First-principles data

- low-density a-InGaZnO₄ (ρ = 5.24 g/cm³), In atom (with a share of the trapped electrons; neighbours O at 2.07, 2.12 and 2.23 Å; nearest metal Ga at 2.67 Å; 1.41 Å from the defect) at an O vacancy (charge 0; the missing O was bonded to 1 In, 1 Ga and 1 Zn; nearest metals In at 1.4 Å, Ga at 1.4 Å, Zn at 2.6 Å, Zn at 3.4 Å and Zn at 3.5 Å): r²SCAN ΔSCF (remark: not checked against measurements; a learned potential made the glass) core-electron binding energy shift ΔCEBE of In 3d from the In mean in the defect-free film 0.06 eV